Simulation summary

RbO4Cl (F-43m, No. 216), +1.2% biaxial strain in the (001) plane by mBJ => electron effective mass 1.09 m_e
Ga3InSe2S2 (P3m1, No. 156) by PBE+D3(BJ) => electron effective mass 0.14 m_e